DFT results

NaCl-type MgTe was studied in vdW-DF-cx, where its aggregate compressional wave velocity VP equals 4.443 km s⁻¹, its transverse sound velocity vt of the polycrystalline aggregate equals 2.667 km s⁻¹ and its Debye temperature from elastic constants equals 294.2 K.

Within PBEsol, the point defect Se(Te) (12-fold site) in Pd20Te7 [R-3] (substituted fraction x = 1/14) is found to have an average DOS within approximately ±0.4 eV of the Fermi level of 0.443 states/eV per atom.

The neutral point defect v(P) (10-fold site) in Ni12P5 [P-1] (supercell of 34 atoms) was studied in LDA (remark: doubtful: the average over energy may be far from the value at the Fermi level itself, and can even change the other way), where its average DOS within approximately ±0.4 eV of the Fermi level equals 0.546 states/eV per atom.

BaFeRhP2 [I-4m2] was studied in r2SCAN, where its a-axis lattice constant equals 3.875 Å, its unit cell dimension c equals 12.59 Å, its calculated density equals 6.289 g/cm³, its mean nearest-neighbor separation equals 2.489 Å and its shortest interatomic distance equals 2.268 Å.

Within HSE06, the point defect Ti(Al) in Ga3AlP3Sb [Amm2] (substituted fraction x = 1/4) (remark: doubtful) is found to have a calculated width of the largest electronic gap close to EF of 0.976 eV.

Within PET-MAD-S 1.6 (machine-learned potential), Sc6AsP2Sb2Bi [C2/m] is found to have an E_form of -1.33 eV per atom.

Within r²SCAN+D3(BJ), Zn2SnGeAs4 (100) [I-4] (film thickness 14.4 Å) is found to have a valence band maximum below the vacuum level of 5.19 eV.

Within HSE06, BaAu4As2 (100) [C2/m] (film thickness 8.0 Å) is found to have a work function Φ of 4.49 eV.

The point defect Cu(Si) in Ir2Si [Pnma] (substituted fraction x = 1/8) was studied in PET-OMAD-S (machine-learned potential), where its substitution energy equals 2.19 eV.

Within HSE06, Pd14PtAu18 [C2/m] is found to have an average DOS within approximately ±0.4 eV of the Fermi level of 0.399 states/eV per atom.

Within HSE06, HgZnSSe (010) [Pm] (film thickness 18.1 Å) is found to have a mean nearest-neighbor separation of 2.418 Å, a distance between the top and bottom atomic planes of the slab of 16.57 Å and a shortest interatomic distance of 2.273 Å.

Within PBEsol, the neutral point defect As(Mn) in LiMnAs [P4/nmm] (supercell of 24 atoms) is found to have a mean outward displacement of first-shell atoms from the defect site of 0.209 Å and a max. displacement of host atoms of 0.213 Å.

The neutral point defect H(i) in KInW2O8 [P-3m1] (supercell of 36 atoms) was studied in HSE06, where its calculated width of the largest electronic gap close to EF equals 3.768 eV, its calculated HOMO-LUMO energy gap ΔEHL equals 2.415 eV and its total spin magnetic moment of the cell equals 1 Bohr magnetons.

Within r2SCAN, Ru17PtRh6 [C2] is found to have an average DOS within approximately ±0.4 eV of the Fermi level of 0.928 states/eV per atom.

BaGa3Al [I4mm] was studied in PBEsol, where its average DOS within approximately ±0.2 eV of the Fermi level equals 0.288 states/eV per atom, its Hill shear modulus equals 34.17 GPa, its aggregate Young's modulus Y (VRH) equals 84.71 GPa, its C11 equals 82.82 GPa, its C12 equals 34.14 GPa and its C13 equals 40.59 GPa.

Within PBEsol, the neutral point defect v(Si) (site 6 of 13) in Ge2Si13C [Cm] (32-atom host supercell, chemical potentials taken from the elemental phases) is found to have a formation energy of 3.06 eV.

A (001) film of CdHgTe2 (about 12 Å thick (on the ordered crystal's own axes), with Se for the outermost Te) was studied in WC, where its electron affinity equals 4.06 eV.

Within GFN1-xTB (tight binding), ramsdellite TiO2 is found to have a calculated width of the largest electronic gap close to EF of 1.966 eV and a calculated HOMO-LUMO energy gap ΔEHL of 1.966 eV. In experiments on TiO2 (anatase, I41/amd), the band gap is 3.2 eV.

CsTlTe (11-20) [P3m1] (film thickness 9.9 Å) was studied in HSE06, where its valence band maximum below the vacuum level equals 3.83 eV.

Within mBEEF, the point defect Sn(Ga) in Ir2ZnGa [Fm-3m] (substituted fraction x = 1/8) (remark: doubtful: it includes the strain energy of another functional's geometry) is found to have a substitution energy of 0.78 eV.

Within r2SCAN, Ti2As (001) [I4/mmm] (film thickness 7.0 Å) is found to have an E_surf of 1.65 J m-2.

Within HISS+SOC, InAlO3 (100) [Pnma] (film thickness 7.9 Å) is found to have a valence band maximum below the vacuum level of 8.30 eV.

Within M06-SX, Cs4N6BrCl [Cmmm] (remark: doubtful: it includes the strain energy of another functional's geometry) is found to have an excess enthalpy over a mechanical mixture of P4/mbm Cs2N3Br and P4/mbm Cs2N3Cl of 1.839 meV atom⁻¹.

A neutral I vacancy in TlIO3 [R3m] (45-atom cell) was studied in r²SCAN+rVV10, where its total spin magnetic moment of the cell equals 1 Bohr magnetons and its maximum spin magnetic moment on a single atom equals 0.333 Bohr magnetons.